Si-O bond breaking by OH⁻(aq) in SiO2 modeled as a Si(OSiH3)(OH)2-OSiH3 cluster, 2 further explicit waters, etchant at 1 mol/L, associative path / PBE0-D3(BJ)/SMD//B3LYP-D4 (remark: this method missed its lab check; the change with temperature is unreliable) / log10 of the per-bond transition state theory rate in s⁻¹ at 80 °C in 1 M etchant 3.6
Ga DB (N_3 back-bonds) with added O, Si3N4 on polar GaN, near-interface, 0.6 Å into the GaN from interface 1, the Ga face, (0001), of GaN against Si3N4 / HSE06 (remark: one site in one model; the passivant also bonds to other atoms; the defect moves or rebonds away from this site; this method missed its lab check) / A_iso(14N) of the atom with the highest spin population, q = 0 24.2 MHz
hafnium oxide HfO2, knocked-on hafnium atom, monoclinic baddeleyite structure, axes a < b < c, β = 99°, bonded to 7 O, 192-atom cell at 0 K, kicked along [0.39 -0.19 -1], 57° from pointing at a bonded neighbour, on a line that passes 1.2 Å from the O atom 3.5 Å ahead / r2SCAN molecular dynamics / peak kinetic energy of any non-PKA atom (11.9 eV recoil) 0.9 eV / peak kinetic energy of any non-PKA atom (14.3 eV recoil) 1.4 eV / peak kinetic energy of any non-PKA atom (17.2 eV recoil) 1.9 eV / peak kinetic energy of any non-PKA atom (20.6 eV recoil) 2.5 eV / peak kinetic energy of any non-PKA atom (24.8 eV recoil) 3.2 eV / peak kinetic energy of any non-PKA atom (29.7 eV recoil) 3.8 eV
gas-phase abstraction pathway from RhH(CO)4 + Br to Rh(CO)4 + HBr / CCSD(T)//ωB97X-D3(BJ) (remark: the same calculation in ωB97M-V missed its lab check on transition metals' reaction enthalpies) / ΔHr(T = 298 K) -72.7 kJ/mol
the reaction TiI4* → TiI3* + I* on Al-terminated Al3Ti(110) precovered with 17.1 Al per nm², 1.4 nm² cell / harmonic transition-state theory on optB88-vdW//rev-vdW-DF2 (remark: the same calculation in rev-vdW-DF2 missed its lab check on clean surfaces' barriers; an adsorbed state may be short-lived; it may split as it lands; the saddle has no imaginary mode on a rigid slab; may be too fast, as any rise to the separated fragments isn't counted) / 200 °C forward rate constant, log10(k/s⁻¹) 12.1 / 300 °C forward rate constant, log10(k/s⁻¹) 12.1 / 400 °C forward rate constant, log10(k/s⁻¹) 12.2
ordered Sc0.125Al0.875N in Cm, no. 8, Bi_Sc, an ordered alloy / r2SCAN with HSE06 band edges (remark: a charge may not be stable) / lower end of the stable charge-state range -2 e
gaseous BCl2(OtBu), name: (tert-butoxy)dichloroborane / binary-encounter-Bethe (BEB) theory on G0W0 levels//ωB97X-D3(BJ) (remark: not checked against measurements) / electron-impact TICS at 100 eV 20.5 Å² / electron-impact TICS at 200 eV 16.2 Å² / electron-impact TICS at 500 eV 9.50 Å² / electron-impact TICS at 1000 eV 5.75 Å²
amorphous ternary oxide containing indium and gallium in a mole ratio of 1 to 2, O atom (bonded to 1 In and 2 Ga; 2.70 Å from the defect) at interstitial H (charge -1; as H on metal; nearest metals In at 1.8 Å, Ga at 2.3 Å, Ga at 2.5 Å, In at 3.0 Å and In at 3.1 Å) / r²SCAN (remark: such values missed their lab check; a learned potential made the glass; usually not the lowest form at this charge) / NQCC C_Q for ¹⁷O 5.59 MHz / asymmetry parameter of the nuclear quadrupole interaction 0.40